Within r2SCAN+rVV10, the (1 1 0) surface plane of francium nickel telluride Fr2Ni3Te4 in Fmmm, No. 69 (5.7 Å thick) is found to have a WF of 2.81 eV.

Within HSEsol, the (10-10) surface plane of Sc-Au-Sn compound ScAuSn in P6_3mc, No. 186 (15.7 Å thick) is found to have a WF of 4.69 eV.

Within MVS, the (0 0 1) surface plane of yttrium germanide YGe in I4_1/amd, No. 141 (10.6 Å thick) is found to have a WF of 2.34 eV.

Within HSEsol, the (11-20) surface plane of Ru-Co compound Ru2Co in P-6m2, No. 187 (6.6 Å thick) is found to have a WF of 4.38 eV.

The (0 1 0) surface plane of Au-Ag compound Au2Ag3 in Immm, No. 71 (4.1 Å thick) was studied in MS-B86bl (remark: doubtful), where its WF equals 4.57 eV.

Within DFT-PBEsol, the (1 0 0) surface plane of orthorhombic molybdenum monoboride (9.4 Å thick) is found to have a WF of 4.46 eV.

Within hybrid DFT (HSE06), the (1 0 0) surface plane of Ba-Au-Ga compound BaAu2Ga2 in I4/mmm, No. 139 (4.5 Å thick) is found to have a WF of 3.57 eV.

The (100) surface of Ti2RuSi2 in P4/mbm (6.1 Å film) was studied in DFT (r2SCAN), where its WF equals 4.35 eV.

Within MGGAC, the (1 1 0) surface plane of Ta-Pd compound TaPd in P4/nmm, No. 129 (7.0 Å thick) is found to have a WF of 4.59 eV.

Within DFT-PBEsol, the (0 0 1) surface plane of hafnium chromium phosphide HfCrP in Pnma, No. 62 (3.7 Å thick) is found to have a WF of 3.99 eV.

A slab cut parallel to the (0001) plane of Fe-Co compound Fe2Co3 (film thickness ~8 Å, {111}-oriented with respect to the parent cubic axes, Mn in place of the outermost Co) was studied in DFT-PBEsol, where its WF equals 3.77 eV.

Within hybrid DFT (HSE06), the (1 0 0) surface plane of Ba-Mg-Pt compound BaMg5Pt2 in Immm, No. 71 (10.8 Å thick) is found to have a WF of 3.25 eV.

Within N12, the (1 1 0) surface plane of Ru-Cu-Zn compound RuCuZn2 in Fm-3m, No. 225 (6.2 Å thick) is found to have a WF of 4.44 eV.

Within HISS, a slab cut parallel to the (001) plane of Mo-Ir-Al compound MoIrAl (thickness ≈ 11 Å, indexed as {10-10} in the underlying hexagonal cell) is found to have a WF of 5.10 eV.

The (1 0 0) surface plane of uranium boron carbide in Cmcm, No. 63 (7.2 Å thick) was studied in SG4, where its WF equals 3.25 eV.

Within HISS+SOC, the (1 1 0) surface plane of Hf-Ti-Zn compound Hf4TiZn5 in P4/mmm, No. 123 (4.6 Å thick) (remark: doubtful) is found to have a WF of 4.26 eV.